## zinc-blende SiGe (space group F-43m), interstitial Mn, an ordered alloy, charge +2, spin 5/2, about Td symmetry, nucleus: Si with 4 Ge at 2.40 to 2.47 Å and 1 Mn at 2.51 Å, 2.51 Å from the atom with the most spin, mean of 4 alike
HSE06 hybrid DFT results
remark: the isotropic part lacks core polarization
²⁹Si isotropic hf coupling (Axx + Ayy + Azz)/3: 3.64 MHz
²⁹Si anisotropic hyperfine parameter b (with A∥ = a + 2b): 0.87 MHz

## oxygen vacancy near the a-La2O3/a-HfO2 interface, at a depth of 4.5 Å in amorphous La2O3 from interface 2, 4-fold coordinated by La
HISS results
remark: one site in one model; the glass itself may hold the carrier; the same calculation in HSE06 missed its lab check
thermodynamic charge-state transition energy (+1/0) measured from the valence band top of amorphous La2O3: 4.53 eV

## OH/H-terminated Si(100)-(2×1) (one of each per dimer, all OH on the same side of the dimer row), C atom (in a molecule with no bond to the surface; bonded to 3 H and C; one of 3 alike) of intact adsorbed NEt3, surface coverage 0.85 nm⁻²
HSE06 ΔSCF on r2SCAN+rVV10 geometries results
remark: not checked against measurements; the surface is metastable, as it has a lower form
core-level C 1s binding-energy shift (relative to C bonded to 3 H and C in gaseous NEt3): -0.63 eV

## a-SiO_x with x = 1.75 (simulation cell: Si40O70), reaction Si-O + H2 → Si-H + H-O of one molecule with one Si-O bond, at one 1.63 Å bond picked as typical, with the attacked Si bonded to 3 O and 1 Si, and the leaving O to 2 Si at an angle of 144° to the bond, before the molecule comes
r2SCAN+rVV10 results
remark: the glass is a bond-switching model
atoms-in-molecules (AIM) charge on the Si undergoing attack: 2.57 e
Bader charge on the leaving O atom: -1.64 e

## bare m-ZrO2(-111) surface, ordered monolayer of the thiol C12H23F3S (R-SH → RS* + H*, R = 12,12,12-trifluorododecyl, H* on a surface anion), coverage 4.51 molecules nm⁻², 2 per surface cell
rev-vdW-DF2 results
remark: this kind of calculation missed its lab check; protons moved, so the layer isn't quite the equation's product
d_SAM (top uncoated-surface atom to top adsorbate atom, excl. H): 14.1 Å

## rutile germanium dioxide, palladium substitutional on germanium (Pd(Ge)), charge -1, spin 1/2, about C2h symmetry, nucleus: Ge with 6 O at 1.86 to 1.92 Å, 3.43 Å from the atom with the most spin, mean of 2 alike
DD-PBE0 on HSE06 geometries results
CQ(⁷³Ge): 12.2 MHz
integrated spin magnetization in the atom's Voronoi volume: 0.001 electrons

## aqueous-phase hydrolysis of the Si-N linkage by water in the Si(OH)3-N(CH3)SiH3 cluster representing SiCN, extra explicit H2O: 3, medium: pure water, path: associative, not the lowest found
ωB97M-V/SMD//B3LYP-D4 results
remark: this method missed its lab check; ωB97M-V's Si-N barriers are far below those from measured etch rates
effective activation Gibbs energy at 25 °C (maximum rise above the lowest preceding minimum, reactants included): 86.2 kJ mol⁻¹

## bare GaN (10-10) substrate, surface Ga atom (bonded to 3 N, and to Pt of the adsorbate; level with the adsorbate-free surface's top heavy atom) beside reacted Pt(MeCp)Me3 (split into C8H13Pt (on Ga and N) and CH3 (on Ga)), surface coverage 1.01 nm⁻²
PBEsol ΔSCF on r2SCAN+rVV10 geometries results
remark: its lab check passed, but had no case like this; other products may be lower
Ga 2p3/2 BE shift from the substrate signal: -0.03 eV